Computed values

amorphous SiO2 surface bearing 4.1 OH groups per nm², reaction O-H* + WF6 → O-WF5* + HF at a full inhibitor layer of bis(dimethylamino)dimethylsilane (bound by SiMe2(NMe2)2 + H* → SiC4H12N* + C2H7N; 2.1 per nm²), less one molecule per cell,, supercell area 1.45 nm², p_gas = 10 Pa
functional: transition-state theory on rev-vdW-DF2//r2SCAN+rVV10
remark: not checked against measurements; one patch of a glass that a learned potential made; the reference layer relaxed to a lower form; the slab has a lower form; with estimated vibrations
Arrhenius activation energy E_a with the adsorbed state as initial state, T = 400 °C: 1.03 eV
common logarithm of the forward reaction rate coefficient (per second, from the adsorbed state) at 400 °C: 3.5
base-10 logarithm of the reverse rate coefficient in s⁻¹ at 400 °C: 10.9
log10 of the probability of reaction per gas-surface collision at 400 °C: -10.7